Formula, Space group, Theory, Rigidity modulus [GPa], Modulus of elasticity in tension [GPa]
GaMn2Li, "Fm-3m, No. 225", DFT-r2SCAN, 55, 132
CaCu4Mn2O8, I4/mmm, r²SCAN+U, 45, 121
AuZn, P31m, DFT-r2SCAN, 36, 98
Os2CoMn6, "C2/m, No. 12", DFT-r2SCAN, 72, 186